When NaTcP2 [P63/mmc] is calculated with r²SCAN, the calculated band gap is 0.82 eV.